DFT results

| crystal | case | theory | remark | lower bound of log10 of the Si$_3$N$_4$-to-SiO$_2$ uptake-rate ratio at 150 °C | upper-bound log10 uptake-rate ratio Si$_3$N$_4$/SiO$_2$ at 150 °C |
|---|---|---|---|---|---|
| amorphous Si$_3$N$_4$ surface with 4.3 NH$_2$ and 4.3 NH groups per nm², as against an amorphous SiO$_2$ surface with 4.1 OH groups per nm² | initial uptake of Hf(NO3)4 with no inhibitor, precursor gas at 10 Pa | transition-state theory on r²SCAN+rVV10 (no better than guessing on published processes) | this method missed its lab check on sticking probabilities; first steps on ideal surfaces, not a film's selectivity; one patch of a glass that a learned potential made; the limits are for a further step that takes 1 s or no time; the slab has a lower form; this approach missed its lab check on selectivity; uptake on Si3N4 may be too high | 0.0 | 1.8 |